Computed values

Ra5YO6 [C2/m], (001) surface
functional: DFT-r2SCAN
surface energy per unit area: 0.3 J/m2

Ti$_{3}$PN (1 3 1) [Cmcm]
functional: DFT-r2SCAN
surface energy per unit area: 2.0 J/m2